{"formula": "gaseous Mn(SiH3)(CO)5", "case": "name: pentacarbonyl(silyl)manganese", "xc": "ωB97M-V//ωB97X-D3(BJ)", "C 2p component of the MO hosting the attached electron after geometry relaxation of the anion [%]": 37, "Mn 3d component of the MO hosting the attached electron after geometry relaxation of the anion [%]": 27, "O 2p component of the MO hosting the attached electron after geometry relaxation of the anion [%]": 21, "C 2s component of the MO hosting the attached electron after geometry relaxation of the anion [%]": 8, "proportion of the added electron's orbital lying outside the occupied shells of the free atoms at the optimized anion geometry [%]": 5, "RMS radius of the excess-electron orbital in the relaxed anion [Å]": 1.9}